First-principles data

Q: What does r2SCAN+rVV10 give for YHIBr [R3m, rhombohedral]?
A: The electron density of states mass is 4.6 m_e, the effective density of conduction states at 300 K is 2.4e+20 per cm³, the distance to the next conduction band is 0.36 eV, the hole mass is 1.0 m_e, the hole density of states mass is 2.3 m_e and the effective density of valence states at 300 K is 8.8e+19 per cm³.

Q: What does r2SCAN meta-GGA give for CuTb2KS4 [Cmcm, orthorhombic]?
A: The electron density of states mass is 0.92 m_e, the effective density of conduction states at 300 K is 2.2e+19 per cm³, the distance to the next conduction band is 0.00 eV, the hole mass is 0.97 m_e, the hole density of states mass is 1.3 m_e and the effective density of valence states at 300 K is 3.7e+19 per cm³.